DFT results

Formula & Functional & Remark & Result \\
\hline
P63/mmc ZrNi3(10-10) on C2/m MgMoO4(110) & r2SCAN+rVV10 & this method failed a lab check: work of separation & work of separation W$_{sep}$ 1.71 J/m2 \\
YAg(111) [Pm$\bar{3}$m]/Ba$_5$Nb$_4$O$_{15}$(0001) [P$\bar{3}$m1] stack & r2SCAN+rVV10 & this method failed a lab check: work of separation & work of separation W$_{sep}$ 2.09 J/m2 \\
InGaP$_2$(112) [P$\bar{4}$m2] [zincblende (110)]/WS$_2$(0001) [P6$_3$/mmc] stack & r2SCAN+rVV10 & - & work of separation W$_{sep}$ 0.26 J/m2; smallest cross-interface atomic separation 3.30 Å; dipole-induced potential shift at the interface 0.03 eV \\
Ag(001) deposited on LiF(001) & r2SCAN+rVV10 & this method failed a lab check: a work of adhesion's change between two substrates & work of separation W$_{sep}$ 0.37 J/m2; min(W$_{sep}$, 2γ_metal) 0.37 J/m2; Young–Dupré contact angle 136 degrees \\
Fm-3m LaH2(111) on Pmc21 AlGaN2(010) [wurtzite (10-10)] & r2SCAN+rVV10 & this method failed a lab check: work of separation & work of separation W$_{sep}$ 1.81 J/m2 \\
YSi$_2$(10$\bar{1}$0) [P6/mmm]/Lu$_2$Si$_2$O$_7$(110) [C2/m] stack & r2SCAN+rVV10 & this method failed a lab check: work of separation & work of separation W$_{sep}$ 0.71 J/m2 \\
Na$_2$PtO$_2$(001) [Immm]/CuInTe$_2$(110) [I$\bar{4}$2d] stack & r2SCAN+rVV10 & - & work of separation W$_{sep}$ 0.52 J/m2; smallest cross-interface atomic separation 2.22 Å; dipole-induced potential shift at the interface -1.97 eV \\
Dy(0001) [P6$_3$/mmc]/LaCuO$_2$(01$\bar{1}$2) [R$\bar{3}$m] stack & r2SCAN+rVV10 & this method failed a lab check: work of separation & work of separation W$_{sep}$ 2.24 J/m2 \\
AgAlSe$_2$(103) [I$\bar{4}$2d]/AgInS$_2$(103) [I$\bar{4}$2d] stack, fit 4 & r2SCAN+rVV10 & - & ideal work of separation 1.51 J/m2; min. cross-interface atomic distance 2.26 Å; dipole-induced energy shift at the interface 0.53 eV \\
WS$_2$(0001) [P6$_3$/mmc]/Zn$_2$PN$_3$(100) [Cmc2$_1$] stack & r2SCAN+rVV10 & - & work of separation W$_{sep}$ 0.43 J/m2; smallest cross-interface atomic separation 2.87 Å; dipole-induced potential shift at the interface -0.37 eV \\
Al(111) [Fm$\bar{3}$m]/Bi$_2$Te$_3$(0001) [R$\bar{3}$m] stack & r2SCAN+rVV10 & this method failed a lab check: work of separation & work of separation W$_{sep}$ 0.46 J/m2 \\
R-3m Bi(0001) on P63/mmc GaS(0001) & r2SCAN+rVV10 & this method failed a lab check: work of separation & work of separation W$_{sep}$ 0.23 J/m2 \\